DFT results

Compound & Case & Method & Remark & Result \\
\hline
amorphous phase of In-Ga-Zn-O with 2:1:3 cation stoichiometry & O atom (bonded to 3 In and 1 Zn; 2.82 Å from the defect) at an O vacancy (charge 0; the missing O was bonded to 2 In, 1 Ga and 1 Zn; nearest metals In at 1.7 Å, Zn at 1.9 Å, Ga at 2.1 Å, In at 2.7 Å and Zn at 3.7 Å) & HSE06 on r2SCAN geometries & such values missed their lab check; a learned potential made the glass & quadrupole coupling C_Q of ¹⁷O 5.12 MHz \\
amorphous GaZnO_x (Ga/Zn = 5/1) & O atom (bonded to 3 Ga; 2.30 Å from the defect) at an O vacancy (charge 0; the missing O was bonded to 3 Ga; nearest metals Ga at 1.5 Å, Ga at 1.6 Å, Ga at 2.3 Å, Ga at 3.4 Å and Ga at 3.4 Å) & r2SCAN meta-GGA & such values missed their lab check; a learned potential made the glass & quadrupole coupling C_Q of ¹⁷O 4.81 MHz; field-gradient asymmetry η 0.46 \\